Simulation summary

r²SCAN+U run on MnPdF₄ (space group Cmmm) finished: calculated density = 4.84 g/cm^3
r2SCAN run on MnClF (space group Pmn2₁) finished: calculated density = 3.62 g/cm^3, E_hull (compound itself excluded from the hull) = 53 meV per atom, E_coh = 4.00 eV/atom
r²SCAN+rVV10 run on Ta₄As₂Te₃ (space group R3m) finished: calculated density = 10.92 g/cm^3, E_hull (compound itself excluded from the hull) = 98 meV per atom, E_coh = 5.65 eV/atom, DOS at EF = 0.17 per eV per atom
r2SCAN run on Sr2MgWO6 (space group P21/c) finished: calculated density = 6.43 g/cm^3, E_coh = 6.05 eV/atom
r²SCAN+rVV10 run on Th₂BrCl₇ (space group P1) finished: calculated density = 4.87 g/cm^3, E_hull (compound itself excluded from the hull) = 3 meV per atom, E_coh = 4.86 eV/atom
r2SCAN run on LaPtZn₂ (space group Cmcm), no spin finished: calculated density = 9.66 g/cm^3, E_coh = 3.91 eV/atom, DOS at EF = 0.458 per eV per atom
r2SCAN run on KPt₂Si₂ (space group I4/mmm) finished: calculated density = 8.45 g/cm^3, E_coh = 4.84 eV/atom, DOS at EF = 0.41 per eV per atom
r²SCAN+rVV10 run on TaTe₂Br₆ (space group P1̄) finished: calculated density = 5.19 g/cm^3, E_hull (compound itself excluded from the hull) = 11 meV per atom, E_coh = 3.22 eV/atom
r2SCAN run on AgF₃ (space group C2/c) finished: calculated density = 4.73 g/cm^3, E_hull (compound itself excluded from the hull) = 16 meV per atom, E_coh = 2.52 eV/atom
r²SCAN+rVV10 run on Ca₃PBr₃ (space group Pm3̄m) finished: calculated density = 3.27 g/cm^3, E_hull (compound itself excluded from the hull) = 20 meV per atom, E_coh = 4.12 eV/atom
r²SCAN+U run on LiV(PO4)F2 (space group P-1) finished: calculated density = 2.44 g/cm^3, E_hull (compound itself excluded from the hull) = 22 meV per atom
r²SCAN+U run on Y₂ZnTiO₆ (space group Pmmn) finished: calculated density = 5.02 g/cm^3